Computed values

ωB97M-V//ωB97X-D3(BJ) run on F loss from SiF3I⁺ to give SiF2I⁺ in the gas phase (remark: not checked against measurements) finished: E_diss at 0 K = 4.52 eV
DD-PBE0 on HSE06 geometries run on beta-Si3N4, Si_i, charge -3, spin 1/2, about C3h symmetry, nucleus: N with 3 Si at 1.73 to 1.82 Å, 2.73 Å from the atom with the most spin, mean of 3 alike finished: ¹⁴N isotropic hyperfine coupling constant = -0.29 MHz, nitrogen-14 anisotropic hyperfine parameter (A∥ − a)/2 = 0.26 MHz, ¹⁴N quadrupole coupling constant e²qQ/h = -2.45 MHz, site spin magnetisation (Voronoi-cell integration) = 0.006 electrons
RPBE at r²SCAN's lattice run on GaN, nearest-neighbor H_i–Sc_Ga pair, charge -1, Cs symmetry, local vibrational mode: the 3rd highest of 4 finished: harmonic wavenumber = 1169 cm^-1
ωB97M(2)//PBE0-D3(BJ) run on gas-phase reaction [TiCl4]2 → 2 TiCl4 (remark: not checked against measurements; the dimer is a loose pair) finished: heat of dissociation at 298 K = 11.1 kJ mol⁻¹
HSE06 on r²SCAN+rVV10 geometries run on zinc blende ZnO with Sr on 4.17% of the cation sites, stress-free, one quasi-random Zn46Sr2O48 cell (remark: not checked against measurements) finished: valence band offset relative to the wurtzite phase (anion-aligned) = 0.01 eV, CBM offset from the wurtzite phase with alignment at the anions = -0.10 eV
r²SCAN ΔSCF on r²SCAN+rVV10 geometries run on amorphous Al2O3 surface at a coverage of 7.2 OH per nm², O atom (bonded to H and S; donating an H bond to O) of intact adsorbed MeSO3H, coverage 0.90 per nm² (remark: its lab check passed, but had no case like this; one small patch, and a learned potential made the glass; the surface is metastable, as it has a lower form; at best metastable, as a reacted form is lower) finished: O 1s core-electron binding energy (CEBE) from the adsorbate-free substrate's vacuum level on a scale anchored to one measured line = 538.61 eV, EB(O 1s) − EB(substrate O 1s) = 2.58 eV, initial-state component of the O 1s binding energy shift with respect to the substrate line = 1.97 eV, O 1s XPS shift due to final-state effects, measured from the substrate's own peak = 0.61 eV
HSE06-D3(BJ)//r²SCAN+rVV10 with a CCSD(T) cluster correction run on α-cristobalite SiO2(101) slab terminated by 4.9 single Si–OH groups per nm² of surface, etch step (*O)3GeF + H2O(g) → (*O)2GeF(OH) + *OH (H2O breaking the Ge-O back bond; Ge in place of the reacting Si atom), 1.63 nm² cell (remark: r2SCAN+rVV10 missed its lab check on barriers; a higher saddle may lie on the way) finished: energy barrier from the adsorbed reactants to the transition state = 1.63 eV, transition state energy ETS referenced to the free reactants = 0.96 eV, back-reaction barrier = 0.89 eV
r²SCAN+rVV10 run on tetragonal P42/nmc Hf0.5Zr0.5O2 with Si substituting 6.25% of the cations, clamped to the polar phase's (001) plane at +2% biaxial strain, in its own lowest orientation, one quasi-random Hf15Zr15Si2O64 cell (remark: this method missed its lab check; the tetragonal cell is distorted, and is tetragonal only on average) finished: one third of the trace of the static dielectric tensor at fixed strain = 24.9, out-of-plane static permittivity at fixed strain, fourfold axis in plane = 28.8, smallest eigenvalue of the static εr tensor at zero strain change = 18.7, second-largest principal static permittivity at constant strain = 25.2, largest principal static εr at constant strain = 30.9
scalar-relativistic r²SCAN run on neutral Mg atom interacting with a neutral W atom in vacuum, lowest electronic state found, the interaction energy over the bare nuclei's repulsion (remark: not checked against measurements) finished: screening function at an interatomic distance of 0.25 Å = 0.165, screening function at an interatomic distance of 0.3 Å = 0.126, screening function at an interatomic distance of 0.35 Å = 0.0977, screening function at an interatomic distance of 0.4 Å = 0.0776, screening function at an interatomic distance of 0.45 Å = 0.0624, screening function at an interatomic distance of 0.5 Å = 0.0504
PBEsol + Boltzmann transport with a constant mean free path run on YBi2Cu2O4Se2 in I4/mmm, No. 139, r2SCAN structure (remark: the same calculation in r2SCAN missed its lab check; so anisotropic that a polycrystal's value can lie far from the mean) finished: low-field ordinary Hall constant at 295 K for a field applied along the a direction (positive if hole-like) = -16.8 ×10⁻¹⁰ m³/C, ordinary weak-field Hall coefficient at 295 K with the field along the c axis (negative for electron-like carriers) = 7.86 ×10⁻¹⁰ m³/C, 295 K ordinary Hall coeff. (low field, avg. over directions, − for electrons, + for holes) = -8.58 ×10⁻¹⁰ m³/C
RPBE ΔSCF on r²SCAN+rVV10 geometries run on clean NiSi(010) (Pnma setting, b the shortest axis), surface Si atom (bonded to 4 Ni and Si, and to Si of the adsorbate; 0.2 Å above the adsorbate-free surface's top heavy atom; one of 2 alike) beside reacted SiF2 (split into FSi (on Ni and Si) and F (on Si)), coverage 0.89 per nm² (remark: its lab check passed, but had no case like this; the thin slab distorts; the surface is metastable, as it has a lower form; other products may be lower) finished: Si 2p3/2 core-level binding energy (CLBE, Fermi-level reference, aligned to one measured peak) = 99.06 eV, EB(Si 2p3/2) − EB(substrate Si 2p3/2) = -0.61 eV
B2GP-PLYP-D3(BJ)//ωB97X-D3(BJ) run on the gas-phase dissociative ionization e⁻ + Zr(OMe)2 → Zr(OMe) + OCH3⁺ (rearranged) + 2 e⁻ (remark: not checked against measurements; a ground state's spin is unsure; spin-contaminated) finished: thermochemical onset at 0 K = 12.15 eV
transition-state theory on rev-vdW-DF2//r²SCAN+rVV10 run on bare CoSi2(111), ending in a Si-Co-Si trilayer, reaction SiMe3(NMe2) → SiMe3* + NMe2* (SiMe3(NMe2) = (dimethylamino)trimethylsilane), 1.10 nm² cell, gas at 10 Pa (remark: this method missed its lab check on sticking probabilities; with estimated vibrations) finished: base-10 logarithm of the unimolecular rate constant from the adsorbed state in s⁻¹ at 250 °C = 3.5
transition-state theory on optB88-vdW//r²SCAN+rVV10 run on a-HfO2 with a surface OH coverage of 6.7 per nm², reaction [C5H7O2]* + Hf(MeCp)2Me(OMe) → Me* + [C5H7O2]Hf(MeCp)2(OMe)* (Hf(MeCp)2Me(OMe) = methoxo(methyl)bis(methylcyclopentadienyl)hafnium) at a full inhibitor layer of acetylacetone (enol) (bound by Hacac + OH* → C5H7O2* + H2O; 3.3 per nm²), less one molecule per cell,, 1.19 nm² cell, gas at 10 Pa (remark: not checked against measurements; a product has no bond to the surface, and might desorb; one patch of a glass that a learned potential made; the product can fall back, so it assumes a further step that takes 1 s; with estimated vibrations) finished: log10 of the net rate per site in s⁻¹ at 150 °C, ignoring competing reactions = -21.1, log10 of the net rate per site in s⁻¹ at 250 °C, ignoring competing reactions = -19.0, log10 of the net rate per site in s⁻¹ at 350 °C, ignoring competing reactions = -18.7
B2GP-PLYP-D3(BJ)//ωB97X-D3(BJ) run on gas-phase dissociative ionization e⁻ + Mg(tBu)Cl → MgCl + tBu⁺ + 2 e⁻ (remark: not checked against measurements) finished: thermochemical onset at 0 K = 8.71 eV
RPBE on rescaled r²SCAN geometries run on Ta in Im-3m, No. 229, unsupported (110) film with a thickness of 1.4 nm, made, 6 atomic layers, 300 K, current along [1-1-1] (remark: not checked against measurements) finished: ballistic conductance per unit width for a Fermi level shift of -0.2 eV = 25.5 G₀/nm, ballistic conductance per unit width for a Fermi level shift of -0.1 eV = 24.2 G₀/nm, ballistic conductance per unit width for a Fermi level shift of +0.1 eV = 23.8 G₀/nm, ballistic conductance per unit width for a Fermi level shift of +0.2 eV = 22.3 G₀/nm